| formula | system | theory | remark | net Ir growth per cycle at 100 °C [atoms/nm²] |
|---|---|---|---|---|
| thermal ALD of Ir on Ir(111) from Ir(CH2CHCH2)3, then chd | doses: 10 Pa for 2 s then 100 Pa for 10 s, with 5 s purges, chd: 1,3-cyclohexadiene | a mean-field microkinetic model on r2SCAN+rVV10//rev-vdW-DF2 (worse than guessing on published processes) | this model missed its lab check; the precursor already loosens a ligand as it lands; the model has no sink for the precursor's carbon, so any that stays limits growth; self-limited growth; not yet steady; may be a numerical spike | 0.38 |